First-principles data

[RPBE] Al→Ni substitution (Al in place of Ni) at the Σ3 (112)[11̄0] symmetric tilt GB in CsCl-structure NiAl, one antisite atom per 0.80 nm² (remark: not checked against measurements): energy change on moving the solute from a substitutional site in bulk NiAl to the most stable segregation site = -0.45 eV
[HSE06 (relaxed in HSE06)] N_O in amorphous In-Ga-Zn-O (In:Ga:Zn = 1:2:1), O site, first coordination shell in the undefected structure: 3 Ga at 1.82, 1.85, 2.09 Å (remark: a learned potential made the glass; not checked against measurements, and a related check on crystals missed; the RPA puts such levels lower in energy; one site in one model; includes a lasting rearrangement of the glass): Ec − ε(1+/1-) = 0.58 eV
[r2SCAN on r2SCAN+rVV10 geometries] Mo(110), with half a layer of O in threefold hollows (2×1), N atom (in C9H17N2Zr; bonded to 2 C and Zr, and to Mo of the surface) of reacted ZrCp(NMe2)3 (split into C9H17N2Zr (on Mo and O) and C2H6N (on Mo)), coverage 0.89 per nm² (remark: other products may be lower): ground-state q_Bader(N) = -1.24 e, final-state Bader charge of N, including the core-hole charge = -1.20 e, number of electrons gained by the adsorbate on core-hole formation from Bader analysis, which overestimates the charge transfer = 0.53
[B2GP-PLYP-D3(BJ)//ωB97X-D3(BJ)] CF₃CHFCHF₂ → CF₃CHFCHF + F (gas phase), parent molecule: 1,1,1,2,3,3-hexafluoropropane (remark: not checked against measurements): BDE at 0 K = 4.88 eV
[transition-state theory on ωB97M-V//r2SCAN+rVV10] amorphous HfO₂ (6.7 F nm⁻²), ligand transfer F* + SiCl2(CH3)2 → Cl* + SiFCl(CH3)2, which hands Cl to a top Hf atom (originally bonded to 5 F and 1 O), simulation cell with a 1.19 nm² cross-section parallel to the surface (remark: r2SCAN+rVV10 missed its lab check on barriers; a higher saddle may lie on the way; one patch of a glass that a learned potential made; the barrier may be largely the molecule's release from another site; the surface is metastable, as it has a lower form): log10 of the rate per vacant site in s⁻¹ for barrier crossing from the gas phase, 1 Torr and 250 °C = -1.7, log10 of the rate per vacant site in s⁻¹ for barrier crossing from the gas phase, 1 Torr and 350 °C = -1.4, log10 of the unimolecular rate constant in s⁻¹ at 150 °C, adsorbed state to transition state = -2.3, log10 of the unimolecular rate constant in s⁻¹ at 250 °C, adsorbed state to transition state = 0.3, log10 of the unimolecular rate constant in s⁻¹ at 350 °C, adsorbed state to transition state = 2.1
[scalar-relativistic r2SCAN] pair of neutral He and O atoms in vacuum, lowest electronic state found, interaction energy divided by the bare nuclear Coulomb repulsion (remark: not checked against measurements): screening function φ(1.2 Å) = 0.0134, screening function φ(1.3 Å) = 0.0125, screening function φ(1.4 Å) = 0.00914, screening function φ(1.5 Å) = 0.00663, screening function φ(1.6 Å) = 0.00475, screening function φ(1.8 Å) = 0.00236
[RPBE] hexagonal cobalt (P6₃/mmc), gallium solute on a cobalt site at an edge ⟨a⟩ dislocation on the basal plane, Burgers vector b = 1/3⟨11-20⟩, dislocation line ∥ ⟨1-100⟩, glide plane (0001), defect spacing along the line 8.7 Å: Ga nearest-neighbour distance at the dislocation core = 2.47 Å, Loewdin partial charge of the gallium atom at the dislocation core = -1.17 e, Hirshfeld moment on the Ga atom at the dislocation core = 0.10 Bohr magnetons, distance of the lowest-energy site from the dislocation core centre = 3.1 Å, excess Voronoi volume of its most stable site in the clean dislocation core = 6.3 %
[r2SCAN meta-GGA] 4H-SiC (P63mc), Pt on Si's site, on the hexagonal site of Si, net spin 3 μB at charge -1 and 2 μB at charge -2 (remark: such values missed their lab check): structural relaxation energy of the q = -1 state from the atomic positions of the q = -2 state = 0.24 eV, Huang–Rhys factor in charge state -1, starting from the geometry of charge state -2 = 3.9, effective phonon frequency ħΩ for charge state -1 in the -1/-2 configuration coordinate diagram = 48 meV, structural relaxation energy of the q = -2 state from the atomic positions of the q = -1 state = 0.24 eV, Huang–Rhys factor in charge state -2, starting from the geometry of charge state -1 = 3.8, effective phonon frequency ħΩ for charge state -2 in the -1/-2 configuration coordinate diagram = 48 meV
[DFT (PBEsol)] hexagonal ruthenium (P6₃/mmc), Cl interstitial at the 1/3⟨11-20⟩{1-100} edge dislocation, dislocation with 1/3⟨11-20⟩ Burgers vector on the (11̄00) slip plane, line sense along [0001], supercell length 8.5 Å per defect along the line: Cl nearest-neighbour distance at the dislocation core = 2.24 Å, Loewdin partial charge of the chlorine atom at the dislocation core = 0.24 e, distance of the lowest-energy site from the dislocation core centre = 2.2 Å, excess Voronoi volume of its most stable site in the clean dislocation core = 10.7 %
[harmonic transition-state theory on RPBE//rev-vdW-DF2] the reaction Ti(CH3)* + H* → Ti* + CH4* on Si-terminated C54-TiSi2(111) (remark: the saddle is only one stage's, and another may be higher; DFT didn't follow the whole path): log10 k_fwd (s⁻¹ per site, unit coverages) at 200 °C = 8.0, log10 k_fwd (s⁻¹ per site, unit coverages) at 300 °C = 8.7, log10 k_fwd (s⁻¹ per site, unit coverages) at 400 °C = 9.2, log10(k_rev/s⁻¹) at 300 °C, per site at unit coverages = 6.3
[r2SCAN meta-GGA] InGaZnO₄ in the amorphous state, Ga atom (bonded to 4 O; 3.26 Å from the defect) at an O vacancy holding one H (charge +1; as H on metal; the missing O was bonded to 3 In and 1 Ga; nearest metals In at 1.9 Å, In at 2.1 Å, Ga at 2.4 Å, In at 2.4 Å and Ga at 3.3 Å) (remark: such values missed their lab check; a learned potential made the glass; includes a lasting rearrangement of the glass): nuclear quadrupole coupling constant C_Q of ⁷¹Ga = 19.8 MHz, quadrupolar asymmetry = 0.53
[PBEsol ΔSCF on r2SCAN geometries] zinc-blende GaAs (F-43m), interstitial Ru, charge +2, atom: As with 4 Ga at 2.49 to 2.50 Å and 1 Ru at 2.80 Å, 2.8 Å from the defect (remark: such values missed their lab check; one k-point can split like atoms by about 0.3 eV): binding-energy shift of the As 3d photoemission peak from its position in the defect-free material = 0.55 eV
[optB88-vdW//r2SCAN+rVV10] a-Si₃N₄ surface bearing 4.3 NH₂ groups and 4.3 NH groups per nm², reaction N-H* + butanal → N-(butanal·H)*, cell footprint 1.16 nm² (remark: r2SCAN+rVV10 missed its lab check on barriers; its edge-sharing tetrahedra may be unusually reactive; one patch of a glass that a learned potential made; the slab has a lower form): Ea from the adsorbed state = 0.74 eV, energy of the transition state with respect to the separated reactants = -0.06 eV
[r2SCAN+rVV10] amorphous SiO₂ surface at a coverage of 4.1 F atoms per nm², C atom (in CH3AlCl; bonded to 3 H and Al) of reacted AlMe2Cl (split into CH3AlCl (on O) and CH3 (on Si)), at a coverage of 0.69/nm² (remark: one small patch, and a learned potential made the glass; the surface is metastable, as it has a lower form; other products may be lower): C-H bond distance = 1.09 Å, C-Al bond distance = 1.93 Å, vertical distance above the highest heavy atom of the adsorbate-free surface = 0.8 Å
[r2SCAN ΔSCF on r2SCAN+rVV10 geometries] adsorbate-free Cu(111), Cl atom (bonded to Si; one of 2 alike) of intact adsorbed SiH2Cl2, at a coverage of 1.14/nm² (remark: its lab check passed, but had no case like this): Cl 2p3/2 core-level binding energy relative to EF (calibrated against one experimental peak) = 199.24 eV
[ωB97M-V with measured sublimation enthalpies and rev-vdW-DF2's formation energy of the solid] reaction Ni(iPr-dad)2(g) + 4 SiH3Cl(g) → NiSi2(s) + 4 CH3C(CH2)NH2(g) + 2 SiCl2(g) + 2 C2H4(g) + 4 H2(g), iPr-dad: 1,4-diisopropyl-1,4-diazabutadiene (remark: this method missed its lab check): change in enthalpy on reaction, ΔH, at 298 K = 2.48 eV